Calculated properties

Formula  System  Theory  Remark  Result
regular O atom near the interface of SiO2 on 4H-SiC(1-100)  2.0 Å into the amorphous SiO2 from interface 1, total charge +1, reaction: among the atoms of H in a bond of the channel, a step that breaks C-H and forms O-H  HSE06 hybrid DFT  one path at one site in one model; a more direct path may be much lower; not checked against measurements  forward barrier height 1.69 eV
Si dangling bond back-bonded to three Si atoms near the HfSiO4/Si(001) interface  0.5 Å into the Si from interface 2, the lower (001) face of Si against HfSiO4, total charge -1, reaction: Si-H + H in a bond of the channel → bare Si + H2  r2SCAN meta-GGA  one path at one site in one model; the bonds that change differ from those named; the same calculation in HSE06 missed its lab check  forward barrier height 1.21 eV; reverse barrier 0.94 eV; energy of reaction (final minus initial state) 0.28 eV